First-principles data

PBEsol gives CuFr4Br3 (Cmmm, no. 65) a shear modulus (Hill average) of 4.92 GPa, a Young's modulus (Hill average) of 12.82 GPa, a Poisson's ratio (Hill average) of 0.302, a longitudinal speed of sound in a polycrystal of 1.850 km/s, a transverse speed of sound in a polycrystal of 0.985 km/s and an elastic Debye temperature of 89.59 K.

r2SCAN gives ordered MgSe0.5Te0.5 (I-42d, no. 122) a shear modulus (Hill average) of 15.75 GPa, a Young's modulus (Hill average) of 42.19 GPa, an elastic constant C11 of 55.88 GPa, an elastic constant C12 of 37.61 GPa, an elastic constant C13 of 37.63 GPa and an elastic constant C33 of 55.70 GPa.

GFN1-xTB (tight binding) predicts that AlGa3P2NAs (Pm, no. 6) has a shear modulus (Hill average) of 36.38 GPa, a Young's modulus (Hill average) of 93.06 GPa, a Poisson's ratio (Hill average) of 0.279, a Vickers hardness (empirical estimate) of 5.494 GPa, a longitudinal speed of sound in a polycrystal of 5.429 km/s and a transverse speed of sound in a polycrystal of 3.006 km/s.

EAM (force field) predicts that AlPd3 (I4/mcm, no. 140) (remark: doubtful) has a shear modulus (Hill average) of 43.32 GPa, a Young's modulus (Hill average) of 118.8 GPa, an elastic constant C11 of 188.6 GPa, an elastic constant C12 of 135.0 GPa, an elastic constant C44 of 59.75 GPa and a Poisson's ratio (Hill average) of 0.371.

PET-MAD-S 1.6 (machine-learned potential) gives ordered MgAg2Sn0.5Ge0.5Se4 (C2, no. 5) a shear modulus (Hill average) of 11.98 GPa, a Young's modulus (Hill average) of 33.07 GPa, a highest zone-centre vibration of the computed cell of 292.2 cm⁻¹, a Poisson's ratio (Hill average) of 0.380, a longitudinal speed of sound in a polycrystal of 3.493 km/s and a transverse speed of sound in a polycrystal of 1.535 km/s.

MACE-MPA-0 (machine-learned potential) predicts that Cu3CoY8S4 (Cm, no. 8) has a shear modulus (Hill average) of 40.26 GPa, a Young's modulus (Hill average) of 103.2 GPa, a highest zone-centre vibration of the computed cell of 267.9 cm⁻¹, an energy of mixing from Y2CuS and Y2CoS in the Cmcm structure of 3.352 meV/atom, a Poisson's ratio (Hill average) of 0.282 and a longitudinal speed of sound in a polycrystal of 5.028 km/s.

PET-OMat-S (machine-learned potential) gives AuSn3Nb8C4 (Imm2, no. 44) a shear modulus (Hill average) of 81.82 GPa, a Young's modulus (Hill average) of 210.5 GPa, a highest zone-centre vibration of the computed cell of 627.9 cm⁻¹, an energy of mixing from Nb2AuC and Nb2SnC in the P63/mmc structure of -15.76 meV/atom, a Poisson's ratio (Hill average) of 0.286 and a longitudinal speed of sound in a polycrystal of 5.577 km/s.

PET-OMat-S (machine-learned potential) predicts that Hf4Ir4Co4ZnIn3 (P-43m) has a shear modulus (Hill average) of 58.25 GPa, a Young's modulus (Hill average) of 156.9 GPa, a highest zone-centre vibration of the computed cell of 201.0 cm⁻¹, an energy of mixing from HfIrCoIn and HfIrCoZn in the F-43m structure of 5.820 meV/atom, a Poisson's ratio (Hill average) of 0.347 and a longitudinal speed of sound in a polycrystal of 4.249 km/s.

PET-OMat-S (machine-learned potential) gives ordered Ga0.75Al0.25P0.5Sb0.25As0.25 (P1, no. 1) a shear modulus (Hill average) of 38.58 GPa, a Young's modulus (Hill average) of 95.89 GPa, a highest zone-centre vibration of the computed cell of 390.6 cm⁻¹, an energy of mixing from Ga3AlP2Sb2 and Ga3AlP2As2 in the Pm structure of 10.71 meV/atom, a Poisson's ratio (Hill average) of 0.243 and a Vickers hardness (empirical estimate) of 5.825 GPa.

MACE-MPA-0 (machine-learned potential) predicts that HfZrCoSi2 (C2/m) has a shear modulus (Hill average) of 93.50 GPa, a Young's modulus (Hill average) of 233.7 GPa, a Poisson's ratio (Hill average) of 0.250, a longitudinal speed of sound in a polycrystal of 5.872 km/s, a transverse speed of sound in a polycrystal of 3.390 km/s and an elastic Debye temperature of 447.4 K.

PET-OMat-S (machine-learned potential) predicts that SrCuInSe3 (Cmcm) has a shear modulus (Hill average) of 10.06 GPa, a Young's modulus (Hill average) of 28.06 GPa, a highest zone-centre vibration of the computed cell of 175.9 cm⁻¹, a Poisson's ratio (Hill average) of 0.394, a longitudinal speed of sound in a polycrystal of 3.155 km/s and a transverse speed of sound in a polycrystal of 1.320 km/s.

HSE06 gives Mg3SrBa2O6 (C2, no. 5) a shear modulus (Hill average) of 43.22 GPa, a Young's modulus (Hill average) of 111.4 GPa, an energy of mixing from BaMgO2 and SrMgO2 in the P3121 structure of 3.880 meV/atom, a Poisson's ratio (Hill average) of 0.288, a longitudinal speed of sound in a polycrystal of 5.683 km/s and a transverse speed of sound in a polycrystal of 3.099 km/s.

MACE-MPA-0 (machine-learned potential) predicts that CuAgHf (P4/mmm, no. 123) has a shear modulus (Hill average) of 34.38 GPa, a Young's modulus (Hill average) of 94.40 GPa, an elastic constant C11 of 135.0 GPa, an elastic constant C12 of 119.9 GPa, an elastic constant C13 of 106.3 GPa and an elastic constant C33 of 184.2 GPa.

SevenNet-0 (machine-learned potential) gives Ni3PtFe3Mn (P4mm, no. 99) a shear modulus (Hill average) of 58.94 GPa, a Young's modulus (Hill average) of 157.9 GPa, an elastic constant C11 of 244.0 GPa, an elastic constant C12 of 90.53 GPa, an elastic constant C13 of 144.1 GPa and an elastic constant C33 of 237.3 GPa.

PBEsol predicts that Sc2GeO5 (C2/c) has a shear modulus (Hill average) of 63.36 GPa, a Young's modulus (Hill average) of 166.5 GPa, a Poisson's ratio (Hill average) of 0.314, a longitudinal speed of sound in a polycrystal of 7.640 km/s, a transverse speed of sound in a polycrystal of 3.980 km/s and an elastic Debye temperature of 570.0 K.

PBEsol gives Ga2InBAs4 (Cm, no. 8) a shear modulus (Hill average) of 41.77 GPa, a Young's modulus (Hill average) of 105.5 GPa, a Poisson's ratio (Hill average) of 0.263, a Vickers hardness (empirical estimate) of 6.308 GPa, a longitudinal speed of sound in a polycrystal of 4.891 km/s and a transverse speed of sound in a polycrystal of 2.774 km/s.